{"formula": "IrLi2O6Re", "sg": "R3", "xc": "SevenNet-0 (machine-learned potential)", "elastic constant C44 [GPa]": 85.36}
{"formula": "SrHfO3", "sg": "P4/mbm", "measured": "SrHfO3 (perovskite): density 7.74 g/cm³ (from unit-cell volume)", "xc": "r2SCAN", "lattice constant a [Å]": 5.739, "lattice constant c [Å]": 4.137, "density [g/cm³]": 7.657, "mean distance to the nearest neighbour [Å]": 2.181, "shortest distance from Hf to another atom [Å]": 2.067}